Formula  Space group  System  Theory  Remark  Result
HfO2  Pca21  vacancy of Hf, charge -1, spin 1/2, about C1 symmetry, nucleus: Hf with 7 O at 2.05 to 2.31 Å, 4.16 Å from the atom with the most spin  r²SCAN on HSE06 geometries  the state is in doubt; the electron may be partly the host's own  ∫(ρ↑ − ρ↓) dV over the atom's Voronoi cell 0.000 electrons
acetic acid adsorbed on amorphous InGaZnO4 with 6.9 OH per nm²  -  molecular adsorption, coverage 0.86 nm⁻²  r²SCAN+rVV10  one small patch, and a learned potential made the glass; the surface is metastable, as it has a lower form  net atoms-in-molecules (Bader) charge on the adsorbate -0.05 e; vacuum energy level shift on adsorption -0.42 eV
gas-phase dissociative electron attachment e⁻ + SiF(OMe)2 → SiF(OMe)⁻ + OCH3  -  -  ωB97M-V//ωB97X-D3(BJ)  not checked against measurements  thermodynamic threshold (T = 0 K) 2.70 eV
amorphous In-Zn oxide (In:Zn = 1:3)  -  O atom (neighbours Zn at 1.95 Å (which has 4 O), Zn at 2.07 Å (4 O), Zn at 2.08 Å (4 O), In at 2.11 Å (5 O); 2.44 Å from the defect) at an O vacancy (charge 0; the missing O was bonded to 3 In and 1 Zn; nearest metals In at 2.0 Å, In at 2.0 Å, In at 2.7 Å, Zn at 2.7 Å and Zn at 2.9 Å), 1 eV broadening, energy scale calibrated to ZnO's measured peak  r²SCAN with half a core hole  not checked against measurements; a learned potential made the glass; it may ionize in a larger cell  O K-edge absorption intensity at the top of peak 1 of 2 (as a cross section) 1.35 Mb; X-ray absorption cross-section σ at the 2nd of 2 O K-edge peaks 0.48 Mb
gaseous CoCl2(SMe2)⁺  -  quintet, cation of: dichloro(dimethyl sulfide)cobalt  r²SCAN-D4//ωB97X-D3(BJ)  the triplet is spin-contaminated, so the true gap may differ much; a ground state's spin is unsure  relative electronic energy of the triplet (quintet = 0) 0.24 eV
C2H2 adsorbed on bare Mo(110)  -  coverage 0.89 per nm², intact  r²SCAN+rVV10  this method missed its lab check  adsorption energy, defined as E(adsorbate/surface) − E(surface) − E(free adsorbate) -4.47 eV
atomic N adsorbed on Ru(0001) precovered with 1.3 PhEt per nm²  -  1.59 nm² cell, PhEt: ethylbenzene  rev-vdW-DF2  -  shortest interfacial N–Ru bond, adsorbate N to surface Ru 1.92 Å
(101)-oriented alpha-cristobalite SiO₂ with 4.9 Q3 Si-OH surface sites per nm²  -  band of the O-H stretch of OH bonded to Si (3 modes per cell) at the reacting site before the step O-H* + Si(nPr)(OMe)3 → O-Si(nPr)(OMe)2* + MeOH, A_cell = 1.6 nm²  rev-vdW-DF2  not checked against measurements  out-of-plane IR intensity per cell 7.2 km/mol
isolated Ni⁰–Cu⁰ atom pair  -  collision treated classically, repulsive wall only, lowest state found, as a function of relative translational energy  scalar-relativistic r²SCAN  not checked against measurements  momentum transfer cross-section σmt at a collision energy of 100 eV 3.35 Å²; momentum transfer cross-section σmt at a collision energy of 300 eV 2.11 Å²; momentum transfer cross-section σmt at a collision energy of 1000 eV 1.11 Å²; momentum transfer cross-section σmt at a collision energy of 3000 eV 0.580 Å²
aqueous Ge-Sn scission with OH⁻ as the etching species (Ge(OH)₃-SnH₃ cluster for GeSn)  -  3 added explicit waters, c(etchant) = 1 mol/L, along the associative path  LC-ωPBE-D3(BJ)/SMD//B3LYP-D4  this method missed its lab check  relative Gibbs energy of the pre-reactive complex (25 °C, separated reactants as zero) 14.3 kJ/mol; ΔG_TS1 relative to the sum of the isolated reactants (Ge–O bond making, T = 25 °C) 38.9 kJ/mol; ΔG(INT1, adduct) at 25 °C relative to separated reactants 24.0 kJ/mol; relative free energy of TS2 at 25 °C (Ge-Sn cleavage, separated reactants taken as zero) 67.4 kJ/mol; ΔG(separated reactants → Int2) at 25 °C, with the bond cleaved and a new substituent on the central atom 53.8 kJ/mol; Gibbs free energy of TS3 (H transfer) relative to the separated reactants at 25 °C 82.9 kJ/mol
amorphous Al₂O₃ with 7.2×10¹⁴ OH/cm²  -  reaction O-[C3H9Si]* + MoO2Cl2 → O-MoOCl2(O[C3H9Si])* at a full inhibitor layer of (dimethylamino)trimethylsilane (bound by SiMe3(NMe2) + H* → SiC3H9* + C2H7N; 2.7 per nm²), less one molecule per cell,, at a gas pressure of 10 Pa, in a 1.11 nm² simulation cell  transition-state theory on optB88-vdW//r²SCAN+rVV10  not checked against measurements; from a constrained structure, not a true saddle; one patch of a glass that a learned potential made; the slab has a lower form; with estimated vibrations  base-10 logarithm of the unimolecular rate constant from the adsorbed state in s⁻¹ at 400 °C 0.5
surface reaction Ta(NH)I₃(ads) → Ta(HI)NI₂(ads) on N-terminated ε-TaN(101̄1)  -  -  harmonic transition-state theory on optB88-vdW//rev-vdW-DF2  the same calculation in rev-vdW-DF2 missed its lab check on barriers; only an estimate, as no saddle converged; a reactant or product has no intact minimum  decadic logarithm of the backward rate coefficient in s⁻¹ at 300 °C 12.0
cubic aluminum phosphide  -  B interstitial defect  HSE06 hybrid DFT  a lower state may be missing; a charge may not be stable; this method missed its lab check on levels  ZPL position for electron capture by a center of charge +2 1.67 eV; dFC (electron capture, initial charge state +2) 0.64 eV; photoluminescence peak energy for radiative recombination of a conduction-band electron with the defect in charge state +2 1.02 eV; emission linewidth at room temperature for electron capture by the +2 charge state 0.44 eV
the gas-phase ion-pair formation e⁻ + Co(CO)2(NO)(NCMe) → Co(CO)2(NO)⁻ + MeCN⁺ + e⁻  -  NCMe: acetonitrile  PBE0-D3(BJ)//ωB97X-D3(BJ)  not checked against measurements  thermodynamic threshold (T = 0 K) 10.99 eV
the reaction 13/6 NbSi2(s) + Nb(CH3O)5(g) → 5/2 SiO2(s) + 19/6 NbC(s) + 11/6 SiC(s) + 15/2 H2(g)  -  -  r²SCAN+rVV10//rev-vdW-DF2  this method missed its lab check, putting depositions too far uphill  reaction energy (electronic) -9.37 eV; ΔrG at 200 °C, pi = 1 bar for every gas -13.68 eV; ΔrG at 300 °C, pi = 1 bar for every gas -14.24 eV; ΔrG at 400 °C, pi = 1 bar for every gas -14.82 eV
bixbyite indium oxide  -  Ge replacing In, indium site of S₆ point symmetry, charge q = +1, scattering from mobile carriers omitted, [defect] = 1 × 10²⁶ m⁻³  HSE06 (partly with r²SCAN force constants) + T-matrix and Boltzmann transport  the same calculation in r2SCAN missed its lab check on dopants that give free carriers; the defect's scattering is probably a little low  mean phonon-defect scattering rate τ⁻¹ at a frequency of 0.5 THz 0.0065 ns⁻¹; mean phonon-defect scattering rate τ⁻¹ at a frequency of 1 THz 0.10 ns⁻¹; mean phonon-defect scattering rate τ⁻¹ at a frequency of 1.5 THz 0.55 ns⁻¹; mean phonon-defect scattering rate τ⁻¹ at a frequency of 2 THz 1.9 ns⁻¹; mean phonon-defect scattering rate τ⁻¹ at a frequency of 3 THz 18 ns⁻¹; mean phonon-defect scattering rate τ⁻¹ at a frequency of 4 THz 40 ns⁻¹